First-principles data

Within r2SCAN+rVV10, an m-HfO2 (-111) slab in vacuum (P21/c, 5 cation layers) (surface cell: 1 × 2, adsorbates: none) (remark: not checked against measurements; the k-mesh can miss a band edge) is found to have an electron affinity (from the bulk band edge, mean of both faces) of 2.73 eV.